First-principles data

crystal & space group & system & functional & result \\
\hline
Bi2Sb4Te9 & Cm & - & r2SCAN+D3(BJ) & lattice parameter along the a axis 20.91 Å; unit cell dimension b 4.315 Å; c lattice constant 14.40 Å; density 6.784 g/cm3; mean nearest-neighbour (NN) spacing 3.039 Å; lattice angle β of the conventional cell 129.3 ° \\
ordered In0.5Ga0.5Se0.5Te0.5 & P3m1, No. 156 & substitutional I impurity at the Te site (next to 3 Ga), substituted fraction x = 1/8 & PBE+D3(BJ) & lattice parameter along the a axis 4.067 Å; average distance from the dopant site to its 3 nearest neighbors 2.847 Å; atomic volume change ΔΩ/Ω_0 0.596 % \\
LiNiZn2 & Fm-3m, No. 225 & - & DFT-PBEsol & lattice parameter along the a axis 5.781 Å \\
HgZnF4 & - & (100) film, about 10 Å thick ({110} on the underlying tetragonal axes) & DFT (LDA) & lattice parameter along the a axis 3.267 Å; unit cell dimension b 7.067 Å; mean nearest-neighbour (NN) spacing 2.047 Å; distance between the outermost atomic planes 9.389 Å \\